DFT results

Within r2SCAN with spin–orbit coupling, C9H14ClN3O3 in P21 is found to have a valence spin splitting of 3 meV and a conduction spin splitting of 0.00 meV.
monoclinic LaTaO4 (lanthanum orthotantalate) in C2/c was studied in r2SCAN with spin–orbit coupling, where its valence spin splitting equals 0.00 meV, its valence spin splitting coefficient α equals 0.00 eV Å, its conduction spin splitting equals 0.00 meV and its conduction spin splitting coefficient α equals 0.00 eV Å.